Task: estimate the HSE06+D3 result for Ag2CdSiSeS3 (space group Cm).
Answer: calculated energy gap 1.99 eV